* rhombohedral PtSnZrSe6 [R3, #146]: GGA-PBE direction-averaged hole mass mh (harmonic mean) 0.409 mₑ
* rhombohedral Al2Ga2InN5 [R3m, #160], under biaxial strain of -2.4% in the (11-20) plane, other dimensions fixed: r²SCAN direction-averaged hole mass mh (harmonic mean) 0.727 mₑ, E_strained − E_unstrained 21.05 meV atom⁻¹, mean in-plane stress σ∥ (positive = tensile) -12.19 GPa